* tetragonal (P42/nmc) HfO2 doped with 6.25 at.% Si (cation basis), in-plane cell vectors of the polar phase's (111) plane scaled by -2% biaxial strain, own orientation of lowest energy, one special quasi-random Hf30Si2O64 cell: LDA (remark: not checked against measurements; the tetragonal cell is distorted, and is tetragonal only on average) mean optical permittivity 5.01
* ZrCp2Me2 adsorbed on hydroxylated α-Al2O3(0001), with 15.3 bridging OH per nm², coverage 0.73 per nm², intact: r2SCAN+rVV10 deformation energy of the surface 0.01 eV, deformation energy of the adsorbate 0.06 eV, interaction energy of the deformed adsorbate and surface -0.95 eV, nonlocal dispersion term of the adsorption energy -0.53 eV
* F loss from SiF3CH3* to give SiF2CH3* and F* on the Si-terminated (10-11) facet of hexagonal-phase MoSi2: optB88-vdW//rev-vdW-DF2 (remark: the same calculation in rev-vdW-DF2 missed its lab check) activation barrier from the adsorbed reactant 1.19 eV, energy of the transition state relative to the gas-phase reactant 0.78 eV
* the reaction NH* + O* → OH* + N* on Mo(321): optB88-vdW//rev-vdW-DF2 (remark: not checked against measurements) reaction energy (each species adsorbed separately) 0.51 eV
* H-covered GaN(0001), reaction InCH3(g) → InCH3* (adsorption of a growth species), H on three top atoms in four, 1.05 nm² cell: ωB97M-V//r2SCAN+rVV10 (remark: not checked against measurements) adsorption energy (negative if bound) -2.21 eV
* gas-phase reaction ScF2 → ScF + F: a collision-limit estimate on ωB97M(2)//PBE0-D3(BJ) (remark: not checked against measurements; a ground state's spin is unsure) log10 of an upper bound on the high-pressure rate constant in s⁻¹ (200 °C) -53.6, log10 of an upper bound on the high-pressure rate constant in s⁻¹ (300 °C) -41.6, log10 of an upper bound on the high-pressure rate constant in s⁻¹ (400 °C) -33.1
* alpha-quartz SiO2 [P3221], substitutional Pd impurity at the Si site (Pd_{Si}), charge-state-specific ground-state geometry: HSEsol (remark: the spin is unsure; not checked against measurements) transition level above valence band (0/-1) 2.78 eV, pressure coefficient of the transition level's height above the valence band (0/-1) 114 meV/GPa, pressure coefficient of the transition level's depth below the conduction band (0/-1) -10 meV/GPa
* InGaZnO4 quenched into the amorphous state at 270 K ps⁻¹, O atom (bonded to 3 Ga; 2.94 Å from the defect) at an O vacancy holding two H (charge 0; as two H on metals; the missing O was bonded to 2 Ga and 1 Zn; nearest metals Zn at 1.8 Å, Ga at 2.0 Å, Ga at 2.2 Å, In at 3.6 Å and Zn at 3.7 Å): LAK on r2SCAN geometries (remark: such values missed their lab check; a learned potential made the glass; includes a lasting rearrangement of the glass) quadrupole coupling C_Q of ¹⁷O 5.93 MHz
* Si-rich hydrogenated amorphous silicon nitride (a-SiN:H, 13 at.% H, Si52N56H16 supercell), reaction Si-N + NH3 → Si-NH2 + H-N of one molecule with one Si-N bond, minimum over the sampled bonds of this type: r2SCAN+rVV10 (remark: barely checked against measurements; the glass is a bond-switching model; probably about 0.2 eV too low, to judge by coupled cluster on molecules) transition-state energy (relative to the free gas and the empty glass) 0.00 eV
* gas-phase ligand exchange WH2Cp2 + AlCl3 → WHCp2Cl + AlHCl2: transition-state theory with Eckart tunneling on ωB97M-V//ωB97X-D3(BJ) (remark: not checked against measurements; the pair may be trapped as a complex) log10 of the rate constant in cm³ molecule⁻¹ s⁻¹ (100 °C, high-pressure limit) -20.7, log10 of the rate constant in cm³ molecule⁻¹ s⁻¹ (200 °C, high-pressure limit) -19.5, log10 of the rate constant in cm³ molecule⁻¹ s⁻¹ (300 °C, high-pressure limit) -18.8, log10 of the rate constant in cm³ molecule⁻¹ s⁻¹ (400 °C, high-pressure limit) -18.3
* monoclinic HfO2, substitutional Cu impurity at the Hf site (Cu_{Hf}), charge-state-specific ground-state geometry: r2SCAN (remark: not checked against measurements) relaxation volume (charge -3, Fermi level at the valence band top) 10.0 Å³, relaxation volume (charge -3, Fermi level at the conduction band bottom) 7.4 Å³, slope of the formation energy with tensile biaxial strain in the (001) plane (charge -3, Fermi level at the valence band top) -197 meV/%, slope of the formation energy with tensile strain under uniaxial stress along [100] (charge -3, Fermi level at the valence band top) -162 meV/%
* amorphous gallium-zinc oxide (1:1 Ga:Zn), O atom (neighbours Zn at 1.82 Å (which has 3 O), Zn at 1.86 Å (4 O), Zn at 1.97 Å (4 O); 3.28 Å from the defect) at an O vacancy (charge 0; the missing O was bonded to 2 Ga and 2 Zn; nearest metals Ga at 1.4 Å, Ga at 1.6 Å, Zn at 2.3 Å, Zn at 2.8 Å and Zn at 2.9 Å): r2SCAN ΔSCF (remark: not checked against measurements; a learned potential made the glass) core-level O 1s binding-energy shift (relative to its element's mean in the defect-free film) -0.95 eV